First-principles data

HSE06@PBE predicts that a nanosheet of monoclinic Bi3S3SbTe3 (space group Pm) (2-layer slab) (remark: doubtful) has an ionisation energy of 5.6 eV.

vdW-DF-C09 gives a nanosheet of monoclinic NbS2ScSe2 (space group C2/m) (1L nanosheet) (remark: doubtful: it includes the strain energy of another functional's geometry) an E_f of -1.3 eV per atom.

GGA-PBEsol predicts that the (110) surface of MnCo2Ge (space group Fm-3m) (4.0 Å film) has a surface formation energy of 2.2 J m-2.

GGA-PBE predicts that Cl substituting for S (Cl_S) (site 1 of 4) in 8H-zinc sulfide (1/24 substitution) has a cell length a of 3.870 Å, a lattice parameter c of 25.34 Å, an average bond length at the dopant site (4 nearest neighbors) of 2.589 Å and a volumetric strain based on volume per atom of 1.779 %.

GGA-PBE predicts that GaAlO3 (space group R32) has a cell length a of 4.937 Å and a lattice parameter c of 13.36 Å.

GGA-PBEsol predicts that rhombohedral sodium lithium niobium oxide (Na3LiNb4O12) (space group R3) has a LiNbO3–NaNbO3 mixing energy (R3c endmembers as reference) of 12.17 meV per atom.

GGA-PBEsol gives a (0001) slab of hexagonal tantalum silicide (TaSi) (space group P63/mmc) (slab thickness = 4.9 Å) an E_vac − EF of 4.9 eV.

LDA gives the (111) surface of vacancy-ordered double perovskite Rb2SnBr6 (space group Fm-3m) (18.4 Å film) an ionisation energy of 6.5 eV.

r²SCAN predicts that cubic magnesium stannide(111) (slab thickness = 3.9 Å) has a computed direct gap Eg,dir of 1.108 eV. In the lab, bulk Mg2Sn (Fm-3m) shows a smallest direct gap of 1.2 eV.

GGA-PBE predicts that Bi substituting for Ge (Bi_Ge) (next to 1 Ge, 4 Si and 5 W) in monoclinic GeSiW (space group Cm) (16.7% Bi doping) has a cell length a of 12.96 Å, a b lattice parameter of 3.323 Å, a lattice parameter c of 8.241 Å, an average bond length at the dopant site (10 nearest neighbors) of 2.829 Å and a volumetric strain based on volume per atom of 4.723 %.

HSE06@PBE predicts that trigonal Pb2S2SeSn(11-20) (space group P3m1) (slab thickness = 6.4 Å) has a computed direct gap Eg,dir of 1.090 eV.

r²SCAN gives orthorhombic intermetallic La3Pb7(100) (space group Cmmm) (slab thickness = 9.5 Å) a surface formation energy of 0.7 J m-2.

LDA predicts that neutral In on the Ge site (In_Ge) in a sheet of GeIn2Te4 (supercell of 28 atoms) has a DOS within ~0.4 eV of EF of 0.259 states/eV per atom.

GGA-PBEsol gives a neutral Hf-site vacancy (V_Hf) in orthorhombic HZO (space group Pmmn) (48-atom supercell, elemental reference states) a ΔEf of 17.2 eV.

GGA-PBE gives the (100) surface of Ga2AlAs2Sb (space group Pmn21) (8.2 Å film) an ionisation energy of 4.9 eV.

LDA predicts that the (11-20) surface of GaAl3Sb4 (space group R3m) (8.8 Å film) has an ionisation energy of 4.9 eV.

GGA-PBEsol gives tetragonal lithium calcium germanate(100) (space group I-42m) (slab thickness = 12.8 Å) a mean nearest-neighbour distance of 1.875 Å, a film thickness (nucleus to nucleus) of 12.20 Å and a minimum interatomic distance of 1.745 Å.

r²SCAN predicts that monoclinic intermetallic WMo(100) (space group C2/m) (slab thickness = 8.9 Å) has a DOS within ~0.2 eV of EF of 0.725 states/eV per atom.

PBE+D3(BJ) predicts that wurtzite gallium antimonide(10-10) (space group P63mc) (slab thickness = 14.9 Å) has an ionisation energy of 4.3 eV. Experimentally, GaSb (F-43m) has an ionisation energy of 4.76 eV.

MACE-MPA-0 (machine-learned potential) gives Mg4Sn3SiN8 (space group P3m1) a Debye characteristic temperature from elastic data of 497.7 K.

GGA-PBEsol predicts that rocksalt titanium nitride(110) (slab thickness = 4.5 Å) has an E_vac − EF of 3.3 eV. When TiN (Fm-3m) is measured, the work function is 3.74 eV (approximate value).

r²SCAN predicts that tetragonal barium strontium bismuth chloride (BaSrBiCl) (space group P4/mmm) has an average volume per atom of 38 Å³/atom.

HSE06@PBE predicts that corundum-type indium oxide(0001) (slab thickness = 7.3 Å) has an ionisation energy of 7.9 eV. In experiments on In2O3 (Ia-3), the ionisation energy is 8.15 eV.

GGA-PBE gives a neutral Sc self-interstitial (Sc_i) in hexagonal intermetallic ScAu3 (space group P63/mmc) (supercell of 24 atoms) a maximum host-atom displacement Δr_max of 3.805 Å.

r²SCAN predicts that the (010) surface of Fe2Co (space group Fmmm) (9.9 Å film) has a total magnetic moment per atom of 2.4 Bohr magnetons per atom.

GGA-PBEsol predicts that a neutral S self-interstitial (S_i) in trigonal Cd3S2Se (space group P3m1) (supercell of 36 atoms) has a computed widest band gap in the vicinity of the Fermi level of 0.470 eV and a computed occupied-unoccupied gap of 0.470 eV.

LDA gives orthorhombic GeLi4O2S2 (space group Cmcm) a computed energy gap of 1.7 eV.

PBE0@PBE gives a nanosheet of rhombohedral bismuth selenide (3-layer slab) a conduction band minimum below the vacuum level of 4.8 eV.

r²SCAN predicts that hexagonal titanium cobalt silicide (TiCoSi) (space group P-62m) has a DOS within ~0.2 eV of EF of 0.677 states/eV per atom.

GGA-PBEsol predicts that S-phase Al2CuMg(001) (slab thickness = 7.0 Å) has an E_vac − EF of 4.0 eV.

GGA-PBEsol predicts that neutral Cu at an interstitial site (Cu_i) in alpha-calcium fluoride (24-atom supercell, Ca-rich conditions) has a ΔEf of 5.4 eV.

LDA (VWN) predicts that fcc copper(110) (slab thickness = 7.6 Å) has a computed energy gap of 0.0 eV. In experiments on bulk Cu (Fm-3m), the band gap is 0 eV (a metal, no gap).